Computed values

1. Mn5Si3-type Y5Si3, DFT-r2SCAN optimised crystal structure: r2SCAN + Boltzmann transport with a constant relaxation time (remark: this method missed its lab check on Hall coefficients for a constant mean free path) ordinary low-field Hall coefficient R_H for B ∥ a at 295 K (negative for electrons) -17.3 ×10⁻¹⁰ m³/C, low-field ordinary Hall coefficient R_H at 295 K for B ∥ c -32.1 ×10⁻¹⁰ m³/C, ordinary Hall effect (OHE) coefficient averaged over orientations at 295 K (weak field, negative for electrons) -22.2 ×10⁻¹⁰ m³/C
2. the gas-phase ligand exchange HfI4 + SiH2Cl2 → HfClI3 + SiH2ClI: ωB97X-D3(BJ) ΔS_r(T = 298 K, P = 1 bar) 24.2 J/(mol K), ΔZPVE from reactants to products -0.6 kJ mol⁻¹